compound  case  theory  remark  ω_max(Γ) [cm⁻¹]  lab value
cassiterite (tin dioxide)  -2% uniaxial strain along [001]  PBEsol  without LO-TO splitting  738  unstrained SnO2 (rutile, P42/mnm): highest zone-centre phonon = 776 cm⁻¹ (B2g Raman)